Simulation summary

We ran scalar-relativistic r²SCAN on the neon–vanadium neutral-atom pair in isolation (lowest unrestricted SCF solution located) and found that its net number of unpaired spins (1.5 Å apart) is 5, its net number of unpaired spins (1.6 Å apart) is 5, its net number of unpaired spins (1.8 Å apart) is 5, its net number of unpaired spins (2 Å apart) is 5, its net number of unpaired spins (2.2 Å apart) is 5 and its net number of unpaired spins (2.4 Å apart) is 5.
We ran transition-state theory on optB88-vdW//r²SCAN+rVV10 on the reaction O-H* + MoO2(acac)2 → O-MoO2(acac)* + Hacac (MoO2(acac)2 = bis(acetylacetonato)dioxomolybdenum) on a-Ta2O5 slab with 4.7 surface OH per nm² (lateral cell area 1.27 nm², under 10 Pa of gas) (remark: not checked against measurements; one patch of a glass that a learned potential made; the slab has a lower form) and found that its Arrhenius activation energy of desorption of the gaseous product (250 °C) is 1.12 eV and its log10 of the rate constant of desorption of the gaseous product in s⁻¹ (250 °C) is 7.7.